With RPA@PBEsol//r2SCAN+rVV10, we obtain for atomic O adsorbed on α-cristobalite SiO2(101) with 4.9 single silanols per nm² (coverage 0.61 per nm²) (remark: not checked against measurements; at best metastable, as a reacted form is lower in r2SCAN+rVV10; a bond of the surface opens) a ΔE_ads (negative means binding) of -0.84 eV.

Calculations on H2 on Si(111) terminated by one H atom per surface Si atom (coverage 0.87 per nm², intact) with HSE06-D3//r2SCAN+rVV10 (remark: not checked against measurements) yield a ΔE_ads (negative means binding) of -0.04 eV.

Calculations on AlEt3 adsorbed on fluorinated monoclinic HfO2(-111), with 18.3 F per nm² (coverage 0.76 per nm², intact) with ωB97M-V//r2SCAN+rVV10 (remark: not checked against measurements; partly dissociated, with a bond stretched by over 18%; counts from the monomer, though the vapour can be largely dimers; the surface is metastable, as it has a lower form; a bond of the surface opens) yield a ΔE_ads (negative means binding) of -1.38 eV.